DFT results

amorphous multicomponent oxide with In, Ga and Zn cations in a mole ratio of 3:1:1, O atom (bonded to 3 In; 3.33 Å from the defect) at interstitial H (charge -1; as H on metal; nearest metals Zn at 1.7 Å, In at 1.9 Å, In at 3.0 Å, In at 3.3 Å and Ga at 3.4 Å) by LAK on r²SCAN geometries (remark: such values missed their lab check; a learned potential made the glass; usually not the lowest form at this charge) => NQCC C_Q for ¹⁷O 5.28 MHz
Ga-Zn-O in the amorphous phase (Ga:Zn at. ratio 1:2), O atom (bonded to 1 Ga and 3 Zn; 3.38 Å from the defect) at interstitial H (charge -1; as a hydroxyl; nearest metals Ga at 2.3 Å, Zn at 2.3 Å, Zn at 2.4 Å, Zn at 2.6 Å and Zn at 2.7 Å) by HSE06 on r²SCAN geometries (remark: such values missed their lab check; a learned potential made the glass; metals trap two of the electrons, and in HSE06 such forms are almost never as stable as charge +1; includes a lasting rearrangement of the glass) => NQCC C_Q for ¹⁷O 2.22 MHz
amorphous multicomponent oxide with In, Ga and Zn cations in a mole ratio of 2:2:1, O atom (bonded to 3 In at 2.06 to 2.10 Å), defect-free, quenched sample 1 by DFT (r2SCAN) (remark: such values missed their lab check; a learned potential made the glass) => NQCC C_Q for ¹⁷O 4.92 MHz, asymmetry parameter η of the electric field gradient tensor 0.40
amorphous multicomponent oxide with In, Ga and Zn cations in a mole ratio of 2:1:1, O atom (bonded to 1 In, 1 Ga and 1 Zn at 1.82 to 2.18 Å), defect-free, quenched sample 3 by LAK on r²SCAN geometries (remark: such values missed their lab check; a learned potential made the glass; the sign means little, as η is near 1) => NQCC C_Q for ¹⁷O -3.26 MHz
low-density amorphous structure of InGaZnO4 at 5.24 grams per cubic centimetre, O atom (bonded to 2 Ga and 1 Zn; 3.33 Å from the defect) at an O vacancy holding one H (charge +1; as H on metal; the missing O was bonded to 1 In, 1 Ga and 1 Zn; nearest metals In at 2.1 Å, Zn at 2.4 Å, Ga at 3.3 Å, In at 3.5 Å and Zn at 3.7 Å) by LAK on r²SCAN geometries (remark: such values missed their lab check; a learned potential made the glass; includes a lasting rearrangement of the glass) => NQCC C_Q for ¹⁷O 4.77 MHz
amorphous In-Ga-Zn oxide (In:Ga:Zn = 1:3:2), O atom (bonded to 1 In and 2 Ga; 3.01 Å from the defect) at an O vacancy (charge 0; the missing O was bonded to 1 In, 1 Ga and 2 Zn; nearest metals Ga at 1.5 Å, Zn at 1.5 Å, Zn at 2.3 Å, In at 2.7 Å and Ga at 3.4 Å) by LAK on r²SCAN geometries (remark: such values missed their lab check; a learned potential made the glass) => NQCC C_Q for ¹⁷O 5.22 MHz
amorphous In-Ga-Zn oxide (In:Ga:Zn = 4:1:1), O atom (bonded to 2 In, 1 Ga and 1 Zn; 2.78 Å from the defect) at an O vacancy holding one H (charge -1; as H on metal; the missing O was bonded to 2 In and 2 Ga; nearest metals Ga at 1.8 Å, Ga at 2.2 Å, In at 2.3 Å, In at 2.3 Å and Ga at 3.4 Å) by DFT (r2SCAN) (remark: such values missed their lab check; a learned potential made the glass; the structure isn't a minimum in HSE06; it may ionize in a larger cell; metals trap two of the electrons, and in HSE06 such forms are almost never as stable as charge +1) => NQCC C_Q for ¹⁷O -1.82 MHz, asymmetry parameter η of the electric field gradient tensor 0.84
amorphous In-Ga-Zn oxide (In:Ga:Zn = 3:1:2), O atom (neighbours In at 2.08 Å (which has 6 O), In at 2.14 Å (5 O), In at 2.15 Å (5 O), In at 2.63 Å (5 O); 2.65 Å from the defect) at an O vacancy (charge 0; the missing O was bonded to 3 In; nearest metals In at 1.8 Å, In at 1.8 Å, In at 2.1 Å, Ga at 3.6 Å and Zn at 3.7 Å) by HSE06 on r²SCAN geometries (remark: such values missed their lab check; a learned potential made the glass) => NQCC C_Q for ¹⁷O 3.72 MHz, asymmetry parameter η of the electric field gradient tensor 0.36
amorphous In-Ga-Zn oxide (In:Ga:Zn = 1:2:1), O atom (bonded to 2 Ga and 2 Zn at 1.89 to 2.17 Å), defect-free, quenched sample 3 by LAK on r²SCAN geometries (remark: such values missed their lab check; a learned potential made the glass) => NQCC C_Q for ¹⁷O 4.18 MHz
amorphous In2O3 (a-In2O3), O atom (bonded to 4 In; 3.18 Å from the defect) at an O vacancy (charge 0; the missing O was bonded to 3 In; nearest metals In at 1.5 Å, In at 2.0 Å, In at 2.3 Å, In at 3.4 Å and In at 3.6 Å) by DFT (r2SCAN) (remark: such values missed their lab check; a learned potential made the glass; it may ionize in a larger cell) => NQCC C_Q for ¹⁷O -1.96 MHz, asymmetry parameter η of the electric field gradient tensor 0.06
In-Zn-O in the amorphous phase (In:Zn at. ratio 1:1), O atom (bonded to 2 In and 2 Zn at 2.00 to 2.29 Å), defect-free, quenched sample 4 by LAK on r²SCAN geometries (remark: such values missed their lab check; a learned potential made the glass) => NQCC C_Q for ¹⁷O -2.47 MHz
amorphous multicomponent oxide with In, Ga and Zn cations in a mole ratio of 1:4:1, O atom (neighbours Ga at 1.81 Å (which has 4 O), Ga at 1.90 Å (3 O), Ga at 2.04 Å (5 O); 2.89 Å from the defect) at an O vacancy (charge 0; the missing O was bonded to 1 In and 2 Ga; nearest metals Ga at 1.3 Å, Ga at 1.6 Å, In at 2.2 Å, In at 3.4 Å and Ga at 3.4 Å) by LAK on r²SCAN geometries (remark: such values missed their lab check; a learned potential made the glass) => NQCC C_Q for ¹⁷O 5.12 MHz, asymmetry parameter η of the electric field gradient tensor 0.34
Ga-Zn-O in the amorphous phase (Ga:Zn at. ratio 1:5), O atom (bonded to 1 Ga and 3 Zn; 3.37 Å from the defect) at interstitial H (charge +1; as a hydroxyl; nearest metals Zn at 2.3 Å, Zn at 2.4 Å, Zn at 2.5 Å, Zn at 2.7 Å and Zn at 2.7 Å) by DFT (r2SCAN) (remark: such values missed their lab check; a learned potential made the glass; includes a lasting rearrangement of the glass) => NQCC C_Q for ¹⁷O -3.15 MHz, asymmetry parameter η of the electric field gradient tensor 0.68
In-Zn-O in the amorphous phase (In:Zn at. ratio 5:1), O atom (bonded to 4 In; to 3 In without the defect; 2.33 Å from the defect) at an O vacancy holding one H (charge -1; as H on metal; the missing O was bonded to 3 In; nearest metals In at 1.9 Å, In at 2.0 Å, In at 2.4 Å, In at 2.7 Å and Zn at 4.0 Å) by HSE06 on r²SCAN geometries (remark: such values missed their lab check; a learned potential made the glass; the structure isn't a minimum in HSE06; it may ionize in a larger cell; metals trap two of the electrons, and in HSE06 such forms are almost never as stable as charge +1; the sign means little, as η is near 1) => NQCC C_Q for ¹⁷O 2.69 MHz
amorphous multicomponent oxide with In, Ga and Zn cations in a mole ratio of 5:1:3, O atom (bonded to 2 In and 1 Zn at 1.98 to 2.12 Å), defect-free, quenched sample 4 by LAK on r²SCAN geometries (remark: such values missed their lab check; a learned potential made the glass) => NQCC C_Q for ¹⁷O 5.17 MHz
Ga-Zn-O in the amorphous phase (Ga:Zn at. ratio 2:1), O atom (bonded to 4 Ga; 3.46 Å from the defect) at an O vacancy holding two H (charge +2; as one H on metal and a hydroxyl; the missing O was bonded to 3 Ga; nearest metals Ga at 1.6 Å, Ga at 2.0 Å, Ga at 2.3 Å, Zn at 3.1 Å and Ga at 3.2 Å) by LAK on r²SCAN geometries (remark: such values missed their lab check; a learned potential made the glass) => NQCC C_Q for ¹⁷O 2.68 MHz
amorphous multicomponent oxide with In, Ga and Zn cations in a mole ratio of 2:3:1, O atom (bonded to 3 Ga; 3.63 Å from the defect) at an O vacancy holding one H (charge +1; as H on metal; the missing O was bonded to 1 In, 2 Ga and 1 Zn; nearest metals Ga at 2.0 Å, Ga at 2.2 Å, Zn at 2.2 Å, In at 2.6 Å and Ga at 2.9 Å) by HSE06 on r²SCAN geometries (remark: such values missed their lab check; a learned potential made the glass; includes a lasting rearrangement of the glass) => NQCC C_Q for ¹⁷O 5.14 MHz
amorphous Ga-Zn oxide (Ga:Zn = 1:1), O atom (bonded to 3 Ga; 2.74 Å from the defect) at interstitial H (charge -1; as H on metal; nearest metals Zn at 1.6 Å, Ga at 2.2 Å, Ga at 2.4 Å, Ga at 2.9 Å and Ga at 3.0 Å) by LAK on r²SCAN geometries (remark: such values missed their lab check; a learned potential made the glass; usually not the lowest form at this charge) => NQCC C_Q for ¹⁷O 5.51 MHz
In-Ga-O in the amorphous phase (In:Ga at. ratio 2:1), O atom (bonded to 4 In at 2.12 to 2.33 Å), defect-free, quenched sample 1 by HSE06 on r²SCAN geometries (remark: such values missed their lab check; a learned potential made the glass; the sign means little, as η is near 1) => NQCC C_Q for ¹⁷O -1.64 MHz
amorphous multicomponent oxide with In, Ga and Zn cations in a mole ratio of 2:1:2, O atom (bonded to 2 Ga and 1 Zn at 1.81 to 2.01 Å), defect-free, quenched sample 1 by DFT (r2SCAN) (remark: such values missed their lab check; a learned potential made the glass) => NQCC C_Q for ¹⁷O -4.83 MHz, asymmetry parameter η of the electric field gradient tensor 0.59
amorphous In-Ga-Zn oxide (In:Ga:Zn = 1:1:4), O atom (bonded to 1 Ga and 2 Zn; 1.73 Å from the defect) at interstitial H (charge -1; as a hydroxyl; nearest metals Zn at 2.5 Å, Zn at 2.5 Å, Zn at 2.5 Å, Zn at 2.6 Å and Zn at 3.1 Å) by HSE06 on r²SCAN geometries (remark: such values missed their lab check; a learned potential made the glass; metals trap two of the electrons, and in HSE06 such forms are almost never as stable as charge +1) => NQCC C_Q for ¹⁷O 2.43 MHz
amorphous In-Ga-Zn oxide (In:Ga:Zn = 4:2:3), O atom (bonded to 1 In and 2 Zn at 1.93 to 2.06 Å), defect-free, quenched sample 1 by LAK on r²SCAN geometries (remark: such values missed their lab check; a learned potential made the glass) => NQCC C_Q for ¹⁷O 5.29 MHz
In-Zn-O in the amorphous phase (In:Zn at. ratio 1:5), O atom (neighbours Zn at 1.97 Å (which has 4 O), Zn at 2.03 Å (5 O), In at 2.21 Å (6 O), In at 2.22 Å (6 O); 3.74 Å from the defect) at an O vacancy (charge +2; the missing O was bonded to 3 In; nearest metals In at 2.1 Å, In at 2.3 Å, In at 2.9 Å, Zn at 2.9 Å and Zn at 3.1 Å) by LAK on r²SCAN geometries (remark: such values missed their lab check; a learned potential made the glass; includes a lasting rearrangement of the glass) => NQCC C_Q for ¹⁷O -2.52 MHz, asymmetry parameter η of the electric field gradient tensor 0.40
In-Zn-O in the amorphous phase (In:Zn at. ratio 1:2), O atom (bonded to 2 In and 2 Zn; 3.88 Å from the defect) at interstitial H (charge -1; as a hydroxyl; nearest metals Zn at 2.4 Å, Zn at 2.5 Å, In at 2.6 Å, In at 2.6 Å and In at 2.8 Å) by LAK on r²SCAN geometries (remark: such values missed their lab check; a learned potential made the glass; it may ionize in a larger cell; metals trap two of the electrons, and in HSE06 such forms are almost never as stable as charge +1; includes a lasting rearrangement of the glass) => NQCC C_Q for ¹⁷O -1.06 MHz
In-Ga-O in the amorphous phase (In:Ga at. ratio 1:1), O atom (bonded to 3 In and 1 Ga; 2.71 Å from the defect) at interstitial H (charge -1; as a hydroxyl; nearest metals In at 2.4 Å, In at 2.5 Å, Ga at 2.8 Å, In at 2.9 Å and In at 3.0 Å) by HSE06 on r²SCAN geometries (remark: such values missed their lab check; a learned potential made the glass; it may ionize in a larger cell; metals trap two of the electrons, and in HSE06 such forms are almost never as stable as charge +1; includes a lasting rearrangement of the glass; the sign means little, as η is near 1) => NQCC C_Q for ¹⁷O 3.05 MHz
amorphous Ga2O3 (a-Ga2O3), O atom (bonded to 3 Ga at 1.85 to 2.25 Å), defect-free, quenched sample 1 by HSE06 on r²SCAN geometries (remark: such values missed their lab check; a learned potential made the glass) => NQCC C_Q for ¹⁷O 5.23 MHz